First-principles data

LiYGa4 (P-6m2, No. 187) by r²SCAN → ρλ along the worst axis 115 ×10⁻¹⁶ Ω m²
Ag6AuSb (P-1) by r²SCAN → ρλ along the worst axis 22.5 ×10⁻¹⁶ Ω m²
Pd3As2 (Ibam) by r²SCAN → ρλ along the worst axis 18.6 ×10⁻¹⁶ Ω m²
Y4Ni2Ga5 (P2/m) by r²SCAN → ρλ along the worst axis 25.0 ×10⁻¹⁶ Ω m²